Calculated properties

When Bi substituting for Pt in SnPtS3Se (C2/m) (1 in 8) is calculated with r2SCAN, the lattice constant a is 12.57 Å, the unit-cell edge length b is 7.344 Å, the cell parameter along the c axis is 7.354 Å, the mean dopant–neighbour distance over the 6 closest atoms is 2.775 Å and the volumetric strain based on volume per atom is 1.653 %.